| Crystal | Space group | System | Theory | Remark | Result | lab value |
|---|---|---|---|---|---|---|
| Ti2CuAg3 | P-6m2 | - | optB88-vdW | - | density of states within about 0.4 eV of the Fermi level 0.819 states/eV per atom; energy of mixing from TiCu2 and TiAg2 in the P6/mmm structure 30.42 meV/atom | - |
| LaScO2Te | I4mm | - | LDA (VWN) | - | mean electron effective mass 1.38 electron masses | - |
| Tl6WO12 | R-3 | - | HSE | - | density 10.40 g/cm³; mean distance to the nearest neighbour 2.038 Å; lattice constant a 9.722 Å; lattice constant c 9.374 Å; mean distance from the Tl site to its 7 nearest neighbours 2.357 Å | - |
| YTeBr | P4/nmm | - | LDA | - | mean electron effective mass 0.42 electron masses | - |
| SrCuH3 | Cmc21 | at 5 GPa | GGA-PBEsol | without LO-TO splitting | highest zone-center phonon frequency 1614 cm⁻¹ | - |
| Gd3Sc3TeO12 | R3 | - | GGA-PBEsol | - | bulk modulus 152 GPa | - |
| HfNbSn | I4mm | - | PET-OMat-S (machine-learned potential) | - | volume 20.6 Å³ per atom | - |
| Mo3W2Ru | P4/mmm | - | TPSS | - | formation energy 0.12 eV per atom | - |
| L10 NiPt | P4/mmm | - | GGA-PBEsol | - | net magnetic moment 0.47 μB per atom | NiPt (disordered, Fm-3m): saturation moment per atom = 0.25 μB (disordered, vibrating sample magnetometer) |
| Co4Pt5 | I4/mmm | - | LDA+SOC | - | net magnetic moment 0.94 μB per atom | - |
| KAgO | P4/nmm | - | r²SCAN | without LO-TO splitting | highest zone-center phonon frequency 334 cm⁻¹ | - |
| La2ZnPtO6 | R-3 | - | G0W0+BSE | doubtful | binding energy of the lowest direct exciton 0.826 eV; refractive index at 589 nm with excitons 2.311 | - |
| K2PbSnP2 | P3m1 | - | GGA-PBEsol | - | volume 29.7 Å³ per atom | - |
| chromium tetraboride (CrB4) | Immm | +1.6% uniaxial strain along [100] | HSE | - | calculated band gap 0.00 eV | - |
| stannite BeCu2SnSe4 | I-42m | - | HSE | - | calculated smallest direct gap 0.617 eV | - |
| TiTa2Nb3 | P4/mmm | on the lattice of TiTa2Mo3 | r²SCAN | - | mean distance to the nearest neighbour 2.765 Å; mean distance from the Nb site to its 8 nearest neighbours 2.770 Å | - |